We ran r2SCAN+SOC on Ba₂Ag₄Bi₃Sb [P4̄m2] and found that its density of states N(E) averaged over approximately EF ± 0.4 eV is 0.314 states/eV per atom.
We ran SevenNet-l3i5 (machine-learned potential) on MgRuRhSi [F4̄3m] (remark: without LO-TO splitting) and found that its highest-frequency Γ mode without LO–TO splitting is 300 cm^-1.
We ran TASK on neutral Cu at an interstitial site (Cuᵢ) in SrNi₂TeO₆ [R3] (40-atom cell) and found that its net spin magnetic moment per cell is 1.043 μ_B and its maximum local spin moment is 1.618 μ_B.
When magnesium cyanamide(101̄0) [R3̄m] (4.7 Å film) is calculated with r2SCAN+rVV10, the electron affinity (EA) is 3.59 eV.
When vanadium monoboride(110) [I4₁/amd] (5.3 Å film) is calculated with DFT (r2SCAN), the density of states N(E) averaged over approximately EF ± 0.2 eV is 0.463 states/eV per atom.
We ran DFT (PBEsol) on LaAlGe₂ [Cmcm] and found that its minimum optical phonon frequency ω_min at the Γ point (imaginary modes negative) is 31.49 cm^-1.
We ran hybrid DFT (HSE06) on neutral antisite Cd on the Hg sublattice (CdHg) in Cd₃HgTe₄ [Pmm2] (32-atom cell) and found that its average displacement of first-nearest-neighbor atoms away from the defect site is -0.002 Å and its maximum host-atom displacement Δr_max is 0.003 Å.
We ran r2SCAN+SOC on Ta substituting for Zr in Zr2Pd9Zn [P4/mmm] (1 in 4) and found that its density of states N(E) averaged over approximately EF ± 0.4 eV is 0.392 states/eV per atom.